Crystal & Space group & Method & Result \\
\hline
MnAu$_{4}$Zn$_{7}$ & P$\bar{1}$ & r2SCAN & mean atoms-in-molecules (AIM) basin volume for Mn 12.8 Å³; mean atoms-in-molecules (AIM) basin volume for Au 20.3 Å³; mean atoms-in-molecules (AIM) basin volume for Zn 12.8 Å³ \\
HfSnCl6 & P-31c & r²SCAN+rVV10 & mean atoms-in-molecules (AIM) basin volume for Hf 11.5 Å³; mean atoms-in-molecules (AIM) basin volume for Sn 22.1 Å³; mean atoms-in-molecules (AIM) basin volume for Cl 32.3 Å³ \\
CaNpF$_{6}$ & Fm$\bar{3}$m & r²SCAN+U & mean atoms-in-molecules (AIM) basin volume for Ca 12.0 Å³; mean atoms-in-molecules (AIM) basin volume for Np 17.0 Å³; mean atoms-in-molecules (AIM) basin volume for F 18.3 Å³ \\
TbAuGe & P6$_{3}$mc & r2SCAN & mean atoms-in-molecules (AIM) basin volume for Tb 16.8 Å³; mean atoms-in-molecules (AIM) basin volume for Au 25.3 Å³; mean atoms-in-molecules (AIM) basin volume for Ge 20.7 Å³ \\
La$_{4}$Ga$_{2}$N & I4/mmm & r2SCAN & mean atoms-in-molecules (AIM) basin volume for La 25.7 Å³; mean atoms-in-molecules (AIM) basin volume for Ga 39.6 Å³; mean atoms-in-molecules (AIM) basin volume for N 15.0 Å³ \\
LuBiV$_{2}$O$_{8}$ & I$\bar{4}$m2 & r2SCAN & mean atoms-in-molecules (AIM) basin volume for Lu 11.8 Å³; mean atoms-in-molecules (AIM) basin volume for Bi 15.6 Å³; mean atoms-in-molecules (AIM) basin volume for V 7.5 Å³; mean atoms-in-molecules (AIM) basin volume for O 15.0 Å³ \\
Sc$_{4}$Ni$_{2}$PtZn & R$\bar{3}$m & r2SCAN & mean atoms-in-molecules (AIM) basin volume for Sc 10.9 Å³; mean atoms-in-molecules (AIM) basin volume for Ni 20.9 Å³; mean atoms-in-molecules (AIM) basin volume for Pt 28.0 Å³; mean atoms-in-molecules (AIM) basin volume for Zn 21.4 Å³ \\
CsSn$_{5}$Cl$_{11}$ & C2/m & r²SCAN+rVV10 & mean atoms-in-molecules (AIM) basin volume for Cs 39.3 Å³; mean atoms-in-molecules (AIM) basin volume for Sn 22.9 Å³; mean atoms-in-molecules (AIM) basin volume for Cl 30.9 Å³ \\